First-principles data

ordered Sc<sub>0.5</sub>Ga<sub>0.25</sub>Al<sub>0.25</sub>N [P3m1, trigonal] | CHGNet 0.3.0 (machine-learned potential) | mean atomic volume 12.8 Å³ per atom
ordered WS<sub>0.5</sub>Se<sub>1.5</sub> [P3m1, trigonal] | optB86b-vdW | mean atomic volume 19.9 Å³ per atom